First-principles data

GGA-PBEsol gives CuHfP2 in P4/nmm a compression modulus of 153 GPa. MACE-MPA-0 (machine-learned potential) predicts that PdCu6Ge in P-6m2 has a compression modulus of 131 GPa. PET-OMat-S (machine-learned potential) gives In3AlSb3As in Pmm2 a compression modulus of 43 GPa. SevenNet-l3i5 (machine-learned potential) gives BaSrPdAg in Amm2 a compression modulus of 31 GPa. GGA-PBEsol predicts that ordered Rb0.5Cs0.5ScSe2 in P-6m2 has a compression modulus of 43 GPa. SevenNet-l3i5 (machine-learned potential) predicts that NbRu5 in Cmmm has a compression modulus of 278 GPa. PET-OMat-S (machine-learned potential) gives CsIrS2 in R3m a compression modulus of 68 GPa. PET-OMAD-S (machine-learned potential) gives ZrRuAl2 in F-43m a compression modulus of 147 GPa. GGA-PBEsol predicts that La4Se5S in Pm has a compression modulus of 59 GPa. CHGNet 0.3.0 (machine-learned potential) gives La3MoO6 in R-3 (remark: not the ground state; doubtful: it relaxed to a cell whose proportions differ from the given one's by over 8%) a compression modulus of 112 GPa. Experimentally, Al2O3 (phase not stated) has a bulk modulus of 254.4 GPa (298 K, crystalline). GGA-PBEsol gives theta-Al2O3 in C2/m a compression modulus of 193 GPa. r²SCAN gives CaIrCuZn in R3m a compression modulus of 73 GPa. r²SCAN gives La3YS8 in P1 a compression modulus of 67 GPa. HSE06+D3(BJ) predicts that ZrSHCl in R3m has a compression modulus of 55 GPa. LDA gives Cs3OI in Pm-3m a compression modulus of 21 GPa. r²SCAN predicts that GaAlTe3 in R3c has a compression modulus of 56 GPa. GGA-PBEsol gives MgTaCu2 in P4/mmm a compression modulus of 120 GPa. r²SCAN predicts that Y3AlC in Pm-3m has a compression modulus of 84 GPa. PET-OMat-S (machine-learned potential) gives Ca2GaSn in P4/mmm a compression modulus of 36 GPa. HISS gives Rb5AuO2Te in P4/mmm a compression modulus of 23 GPa. MACE-MPA-0 (machine-learned potential) gives TaPtNi2 in I4/mmm a compression modulus of 238 GPa. MACE-MPA-0 (machine-learned potential) gives InSiP in R3m a compression modulus of 67 GPa. GGA-PBEsol gives TlInS2 in R3m a compression modulus of 54 GPa. PET-OMat-S (machine-learned potential) gives LaNi5Al2 in I4/mmm a compression modulus of 117 GPa.